Simulation summary

Formula	Case	Functional	Remark	Result
Si(111), with one OH on each top Si atom	reaction O-H* + MoO2Cl2 → O-MoO2Cl* + HCl (first ligand exchange), 1.15 nm² cell	HSE06-D3(BJ)//r2SCAN+rVV10 with a CCSD(T) cluster correction	r2SCAN+rVV10 missed its lab check on barriers	transition-state energy relative to the adsorbed state 0.93 eV; reverse barrier from the adsorbed products 0.78 eV; overall activation energy, largest rise from any state to a later one, with desorption included 0.93 eV
alpha-cristobalite SiO2 (101) surface, single silanol coverage 4.9 /nm²	reaction O-AlCl2* + H2O + H2O → O-AlCl(OH)* + HCl + H2O (co-reactant's ligand exchange; following O-H* + AlCl3 → O-AlCl2* + HCl; the grafted Al is bonded to one O and one OH of the surface), 1.63 nm² cell	ωB97M-V//r2SCAN+rVV10	r2SCAN+rVV10 missed its lab check on barriers; a lower path may exist; the saddle covers only part of the step	transition-state energy relative to the adsorbed state 1.43 eV; transition-state energy relative to the separated reactants -0.08 eV; reverse barrier from the adsorbed products 0.47 eV; overall activation energy, largest rise from any state to a later one, with desorption included 1.64 eV
amorphous Si3N4, surface groups: 4.3 NH2/nm² + 4.3 NH/nm²	reaction N-H* + Si2H6 → N-SiH3* + SiH4, 1.16 nm² cell	HSE06-D3(BJ)//r2SCAN+rVV10	r2SCAN+rVV10 missed its lab check on barriers; a lower path may exist; its edge-sharing tetrahedra may be unusually reactive; one patch of a glass that a learned potential made; the slab has a lower form	ΔE‡ (from the adsorbed state) 1.33 eV; transition-state energy relative to the separated reactants 0.68 eV
Pt(111) + 3.7 O nm⁻² (terrace)	etch step *PtO + *O → PtO2(g) (the Pt is an adatom, and takes O from the terrace), 1.07 nm² cell	r2SCAN+rVV10	not checked against measurements; its electronic state is in doubt; the path was followed in a higher electronic state	activation energy barrier 0.80 eV; reverse barrier from the adsorbed products 1.03 eV; overall energy barrier, desorption included (largest energy rise from any state to any later state) 2.59 eV
Si0.5Ge0.5(100), with OH on each dimer's Si and H on its Ge, on alternate sides of the row	reaction O-H* + SiMe3(NMe2) → O-SiMe3* + HNMe2 (first ligand exchange), 1.22 nm² cell	r2SCAN+rVV10	this method missed its lab check on barriers; one random arrangement of the alloy	transition-state energy relative to the adsorbed state 0.46 eV; transition-state energy relative to the separated reactants -0.38 eV; reverse barrier from the adsorbed products 0.96 eV
clean TiN(100)	reaction MoCl5 → MoCl5* (between the inhibitors) at a full inhibitor layer of methanethiol (bound by MeSH → CH3S* + ½ H2; 6.2 per nm²), less one molecule per cell,, 1.78 nm² cell	r2SCAN+rVV10	not checked against measurements; its electronic state is in doubt; the adsorbed precursor is ionized, so this holds only at about one per cell; the top may be a constrained point on the way into the layer	ΔE‡ (from the adsorbed state) 0.01 eV
fluorinated α-Al2O3 (0001) surface with an F coverage of 15.3 nm⁻²	ligand transfer F* + BCl3 → Cl* + BFCl2, which hands Cl to a top Al atom (originally bonded to 3 O and 3 F; already with 1 Cl in place of as many F), 1.37 nm² cell	ωB97M-V//r2SCAN+rVV10	r2SCAN+rVV10 missed its lab check on barriers; a surface atom is also pulled from its site	ΔE‡ relative to the adsorbed state 2.26 eV; transition-state energy relative to the separated reactants 1.90 eV; reverse barrier from the adsorbed products 0.17 eV
clean Cu(111)	reaction [C6H3N3]H* + RuO4 → [C6H3N3]ORuO2(OH)* at a full inhibitor layer of benzotriazole (bound by benzotriazole → C6H4N3* + ½ H2; 4.7 per nm²), 1.48 nm² cell	rev-vdW-DF2//r2SCAN+rVV10	not checked against measurements; from a constrained structure, not a true saddle; the adsorbed precursor is ionized, so this holds only at about one per cell	ΔE‡ (from the adsorbed state) 0.80 eV